Task: estimate the r²SCAN+U result for NiO$_{2}$Se (Pm, monoclinic).
Answer: states at the Fermi level per eV per atom of its element (Ni 3d) 0.050, states at the Fermi level per eV per atom of its element (Se 4p) 0.19 and states at the Fermi level per eV per atom of its element (O 2p) 0.068

Q: What does r²SCAN+rVV10 give for C$_{13}$H$_{11}$ClF$_{3}$NO$_{2}$ (P$\bar{1}$, triclinic)?
A: The hole mass (at 6° from a) is 5.3 m_e, the hole mass (at 13° from [011]) is 14 m_e and the hole mass (at 8° from [01−1]) is 37 m_e.

Q: What does r²SCAN give for Sc3RhB7 (Cmcm)?
A: The permittivity at 633 nm (ε1) is 7.8 and the permittivity at 633 nm (ε2) is 16.

Task: estimate the r²SCAN result for Ba$_{6}$CmO$_{8}$ (Fm$\bar{3}$m, cubic).
Answer: nearest neighbours (Cm–O) 2.28 Å and nearest neighbours (Ba–O) 2.73 Å

Task: estimate the r²SCAN result for arsenic (As) (Pm$\bar{3}$m, cubic).
Answer: shear modulus 51.3 GPa, Young's modulus 128 GPa, Poisson ratio 0.25, density 6.28 g/cm³, hydrostatic bulk modulus 86.4 GPa and universal anisotropy index 1.1
As measured, As (R-3m) has a Young's modulus of 39.8 GPa and a bulk modulus of 63.1 GPa (298 K). As measured, As (metallic, trigonal, R-3m) has a density of 5.727 g/cm³.

Task: estimate the r²SCAN result for BCF$_{6}$K (P2$_{1}$/c, monoclinic).
Answer: elastic constant (C46) -0.8 GPa

Task: estimate the r²SCAN result for Cr$_{3}$Na$_{3}$Se$_{8}$Ta (R$\bar{3}$m, rhombohedral).
Answer: calculated band gap with spin-orbit coupling 0.00 eV

Q: What does r²SCAN+rVV10 give for GeVTe3 (P-1)?
A: The volume is 28.2 Å³ per atom.